First-principles data

crystal & symmetry & case & theory & ionization energy [eV] \\
\hline
GaCd$_2$AgO$_4$ & #121 & (100) face, 10.2 Å thin film & DFT-PBEsol & 6.83 \\